Simulation summary

At the r²SCAN molecular dynamics level, one impact of a neutral 15 eV Ar atom on amorphous InGaZnO4 with no surface termination (along the normal, aimed 0.1 Å from the highest In atom, closest distance of the line 1.69 Å to O at the top and 0.10 Å to In 1.2 Å below the top, with the slab at 0 K) (remark: not checked against measurements; one trajectory, not a mean; a learned potential made the glass) shows a KE of reflected Ar of 5.58 eV, a final-to-initial energy ratio of scattered Ar of 37.2 %, an angle of emergence of the backscattered Ar from the normal of 37 ° and an angular deflection of the scattered argon from its initial direction of 143 °.
At the r²SCAN molecular dynamics level, one impact of a neutral 50 eV Ar atom on single layer of MoS2 (polar angle of incidence 75°, impact parameters of 1.74 Å and 1.81 Å with respect to two first-layer S atoms, surface temperature 0 K) (remark: not checked against measurements; the error in the total energy is over a tenth of the energy lost; one trajectory, not a mean) shows a KE of reflected Ar of 46.73 eV and a final-to-initial energy ratio of scattered Ar of 93.5 %.
According to r²SCAN molecular dynamics, one impact of a neutral 25 eV Ar atom on initially bare TiN(100), after 2.8 exchanges per nm² of N for 3 Cl (incident along the normal, aimed at a point 0.1 Å from the highest Ti atom, on a line that passes 0.10 Å from Ti at the top and 0.09 Å from N 1.9 Å below the top, slab at 0 K) (remark: not checked against measurements; one trajectory, not a mean) has a KE of reflected Ar of 3.15 eV, a final-to-initial energy ratio of scattered Ar of 12.6 %, an angle of emergence of the backscattered Ar from the normal of 2 ° and an angular deflection of the scattered argon from its initial direction of 178 °.
According to r²SCAN molecular dynamics, one impact of a neutral 25 eV Ar atom on adsorbate-free Ru(0001) (normal incidence, impact parameter 0.77 Å to a topmost Ru and 1.30 Å to a second Ru 2.0 Å below the top, T = 0 K) (remark: one trajectory, not a mean) has a KE of reflected Ar of 11.47 eV, a final-to-initial energy ratio of scattered Ar of 45.9 %, an angle of emergence of the backscattered Ar from the normal of 37 ° and an angular deflection of the scattered argon from its initial direction of 143 °.
At the r²SCAN molecular dynamics level, one impact of a neutral 50 eV Ar atom on α-cristobalite SiO2(101) with 4.9 single silanols per nm² (incident along the normal, aimed at a point 0.1 Å from the highest Si atom, on a line that passes 0.87 Å from O at the top and 1.68 Å from H 0.1 Å above the top, slab at 0 K) (remark: not checked against measurements; one trajectory, not a mean) shows a KE of reflected Ar of 4.30 eV, a final-to-initial energy ratio of scattered Ar of 8.6 %, an angle of emergence of the backscattered Ar from the normal of 54 ° and an angular deflection of the scattered argon from its initial direction of 126 °.
According to r²SCAN molecular dynamics, one impact of a neutral 25 eV Ar atom on H-terminated Si(111) with 7.8 H per nm² replaced by Br (normal incidence at 0 K, aimed 0.1 Å off the highest Si, the path missing an Br 2.2 Å above the top by 0.10 Å and a top-level Si by 0.10 Å) (remark: not checked against measurements; one trajectory, not a mean) has a KE of reflected Ar of 4.67 eV, a final-to-initial energy ratio of scattered Ar of 18.7 %, an angle of emergence of the backscattered Ar from the normal of 14 ° and an angular deflection of the scattered argon from its initial direction of 166 °.
According to RPBE molecular dynamics, one impact of a neutral 15 eV Ar atom on GaN(0001) carrying 3 Cl per 4 outermost Ga (perpendicular impact 0.1 Å from the topmost atom (Cl), trajectory 0.13 Å from Cl at +2.1 Å relative to the top and 0.40 Å from Ga at the top, substrate T = 0 K) (remark: not checked against measurements; one trajectory, not a mean) has a KE of reflected Ar of 1.97 eV and a final-to-initial energy ratio of scattered Ar of 13.1 %.
At the PBEsol molecular dynamics level, one impact of a neutral 50 eV Ar atom on restructured model of amorphous Si3N4 containing NH2 and NH (incidence angle 55° to the normal, impact parameters 1.34 Å (H, 2.4 Å below the top) and 1.36 Å (N, 3.0 Å below the top), 0 K) (remark: not checked against measurements; one trajectory, not a mean; a learned potential made the glass) shows a KE of reflected Ar of 12.88 eV and a final-to-initial energy ratio of scattered Ar of 25.8 %.